- one N atom replacing one O atom in amorphous In-Ga-Zn oxide (In:Ga:Zn atomic ratio 4:1:1), on a threefold O site with Ga (1.85, 1.87 Å) and In (2.13 Å) neighbors in the defect-free host, Fermi energy at the conduction band edge, with respect to ½N₂ and ½O₂: HISS (remark: a learned potential made the glass; not checked against measurements, and a related check on crystals missed; one site in one model) defect formation energy E^f[X^q] for q = +1 6.28 eV, defect formation energy E^f[X^q] for q = -1 4.20 eV
- Ru(CH₂CHCHCH)_ads on ruthenium (0001): optB88-vdW//rev-vdW-DF2 (remark: the same calculation in rev-vdW-DF2 missed its lab check) formation energy with Ru(s), CH₄(g) and H₂(g) as reference states 4.17 eV
- AlH(N(CH3)2) adsorbed on Mo(110): r2SCAN+rVV10//rev-vdW-DF2 (remark: the same calculation in rev-vdW-DF2 missed its lab check; a bond is so stretched that an adsorbate may be little more than its pieces) formation energy relative to Al(s), CH₄(g), NH₃(g) and H₂(g) -0.21 eV
- OH adsorbate on the Al/Ir-terminated IrAl(110) facet: RPBE//rev-vdW-DF2 (remark: the same calculation in rev-vdW-DF2 missed its lab check) formation energy (reference species: H₂O(g), H₂(g)) -0.07 eV